DFT results

Formula & Symmetry & Case & Functional & Remark & Result \\
\hline
Mg6RhAg & C2/m & In substituting for Mg (13-fold site), 1 in 24 & DFT (PBEsol) & - & average DOS within approximately ±0.4 eV of the Fermi level 0.325 states/eV per atom \\
ZnCa$_{2}$NAs & P2$_{1}$/m & - & DFT (PBEsol) & doubtful & mean high-frequency relative permittivity 9.941; orientationally averaged refractive index in the long-wavelength limit 3.153 \\
(010) Ba$_{6}$PN$_{2}$ surface & C2/m & 4.1 Å slab & hybrid DFT (HSE06) & doubtful: it includes the strain energy of another functional's geometry & specific surface energy 0.20 J m-2 \\
AlB$_{2}$ (aluminum boride) & P6/mmm & zirconium substituting for aluminum (Zr$_{Al}$), 1 out of 18 & hybrid DFT (HSE06) & - & average DOS within approximately ±0.4 eV of the Fermi level 0.090 states/eV per atom \\